Simulation summary

Q: What does DFT-LDA give for a neutral aluminum-on-chlorine antisite in a sheet of AlCl₃ (supercell of 32 atoms) (remark: doubtful)?
A: The ionization energy is 5.3 eV.

In the lab, Al (fcc, Fm-3m) shows a vacancy formation energy of 0.66 eV (quenching).
Task: estimate the r2SCAN meta-GGA result for a neutral Al vacancy in Al (Fm-3m) (36-atom cell, from the pure elements) (remark: doubtful).
Answer: defect formation enthalpy ΔH$_f$ 0.7 eV

Q: What does DFT (PBEsol) give for the (110) surface of Ga$_3$Co$_2$Ir (P4/mmm) (film thickness 4.1 Å)?
A: The surface energy per unit area is 1.8 J/m^2.

Task: estimate the DFT-LDA result for Ga$_2$PSb (Pm) (remark: doubtful: it includes the strain energy of another functional's geometry).
Answer: formation energy -0.2 eV atom⁻¹

Task: estimate the MACE-MPA-0 (machine-learned potential) result for ScIn$_2$N$_3$ (Cmc2$_1$).
Answer: θ$_D$ from the mean sound velocity 381.1 K

Q: What does Stillinger-Weber (force field) give for Hg$_2$CdSTe$_2$ (P3m1)?
A: The incompressibility is 47 GPa.

When Zr (P63/mmc) is measured, the work function is 4.1 eV (thermionic emission).
Task: estimate the DFT (PBEsol) result for the (0001) surface of hcp Zr (film thickness 15.4 Å).
Answer: E$_{vac}$ − E$_F$ 4.3 eV

Task: estimate the rSCAN result for Fe-site Co in FeNaAs (P4/nmm) (sublattice concentration 1/8) (remark: doubtful: it includes the strain energy of another functional's geometry).
Answer: substitutional energy -0.7 eV

Task: estimate the r2SCAN meta-GGA result for a sheet of GaTaTe4 (P2/m) (3 layers).
Answer: DOS within ~0.2 eV of E$_F$ 0.392 states/eV per atom

Q: What does RPBE give for a neutral Hf antisite on the Ti site (site 3 of 4) in Ti$_4$TaHf$_3$Si$_8$ (Pm) (simulation box of 32 atoms)?
A: The DOS within ~0.4 eV of E$_F$ is 0.382 states/eV per atom.

Q: What does HSE06@PBE give for the (11$\bar{2}$0) surface of PdNa$_2$C$_2$ (P$\bar{3}$m1) (film thickness 6.7 Å)?
A: The ionization energy is 4.8 eV.

Q: What does DFT (PBEsol) give for the (100) surface of rutile VO$_2$ (P4$_2$/mnm) (film thickness 11.3 Å)?
A: The surface energy per unit area is 0.7 J/m^2.

Task: estimate the DFT-LDA result for the (110) surface of SnTiS$_4$ (Imma) (film thickness 7.6 Å).
Answer: ionization energy 6.0 eV

Task: estimate the DFT (PBEsol) result for Co substituting for Ir in IrAgSi2 (Pmn21) (12.5% Co).
Answer: unit-cell edge length a 3.530 angstrom, lattice constant b 5.586 angstrom, unit-cell parameter c 6.063 angstrom, ⟨d⟩ from the doped site to its 10 NNs 2.606 angstrom and change in average atomic volume -1.095 %

Q: What does revPBE give for Fe3CoNi2 (P4/mmm)?
A: The DOS within ~0.4 eV of E$_F$ is 0.943 states/eV per atom, the spin polarization near E$_F$ is -32.66 % and the maximum site-projected spin moment is 2.656 μ_B.

Task: estimate the rev-vdW-DF2 result for a sheet of HfSnO$_3$ (R$\bar{3}$) (2 layers thick).
Answer: harmonic mean of the directional hole effective masses 0.815 m_e

Task: estimate the PW91 result for the (010) surface of PbBa (Cmcm) (film thickness 12.9 Å).
Answer: E$_{vac}$ − E$_F$ 2.1 eV

Q: What does DFT (PBEsol) give for the (10-10) surface of MgZnSe2 (P63mc) (3.5 Å film)?
A: The avg. NN distance r$_{NN}$ is 2.395 angstrom, the film thickness (nucleus to nucleus) is 2.501 angstrom and the shortest interatomic contact is 2.356 angstrom.

Q: What does r2SCAN meta-GGA give for Rh-site Pt in B2 RhAl (Pm$\bar{3}$m) (12.5% Pt-doped) (remark: doubtful)?
A: The DOS within ~0.4 eV of E$_F$ is 0.363 states/eV per atom.

Q: What does DFT (PBE) give for the (001) surface of ZrS$_2$ (P2$_1$/c) (film thickness 12.4 Å)?
A: The electron affinity χ is 4.5 eV.

Task: estimate the DFT (PBE) result for the (11$\bar{2}$0) surface of GaScY$_2$N$_4$ (R3m) (film thickness 6.6 Å).
Answer: calculated E$_{gap}$ 1.4 eV

Q: What does DFT (PBEsol) give for the (010) surface of TiSi (Cmmm) (film thickness 8.4 Å) (remark: doubtful: it includes the strain energy of another functional's geometry)?
A: The surface energy per unit area is 1.4 J/m^2.

Task: estimate the PET-OMat-S (machine-learned potential) result for WAlCN (P3m1).
Answer: lowest ω$_{opt}$(Γ) (< 0 if imaginary) 114.6 cm^-1

Q: What does r2SCAN meta-GGA give for a neutral Cd vacancy in MgCdSSe (P3m1) (36-atom cell, from the pure elements)?
A: The defect formation enthalpy ΔH$_f$ is 3.9 eV.

Task: estimate the PET-OMAD-S (machine-learned potential) result for the (100) surface of Ti$_2$ZrO (Cmmm) (film thickness 4.7 Å).
Answer: surface energy per unit area 1.7 J/m^2

Experimentally, Te (A8, P3121) has a work function of 4.76 eV (photoelectric).
Q: What does rSCAN give for the (0001) surface of Te-I (film thickness 13.9 Å)?
A: The E$_{vac}$ − E$_F$ is 4.7 eV.

Task: estimate the r2SCAN meta-GGA result for a neutral As vacancy (site 2 of 2) in Al7P3As2Sb2 (R3m) (56-atom cell, from the pure elements) (remark: doubtful).
Answer: defect formation enthalpy ΔH$_f$ 4.4 eV

Q: What does DFT (PBEsol) give for Ag2BrI (R3m)?
A: The V/N is 31 Å^3/atom.

Q: What does DFT (PBEsol) give for Zr$_2$GeSi$_3$N$_8$ (R3m) (remark: doubtful)?
A: The one-third of the trace of the high-frequency dielectric tensor is 8.325 and the zero-frequency electronic refractive index (directional average) is 2.885.

Q: What does DFT-LDA give for Bi substituting for Mo in a sheet of MoTe2 (12.5% Bi)?
A: The E$_{vac}$ − E$_F$ is 4.9 eV.

Q: What does DFT (PBE) give for the (110) surface of AlNiCoTi (P4mm) (film thickness 6.2 Å)?
A: The calculated E$_{gap}$ is 0.0 eV.

Q: What does DFT-LDA give for neutral interstitial H in rock-salt NaF (Fm$\bar{3}$m) (F-rich limit, 32-atom supercell) (remark: doubtful: it includes the strain energy of another functional's geometry)?
A: The defect formation enthalpy ΔH$_f$ is 2.7 eV.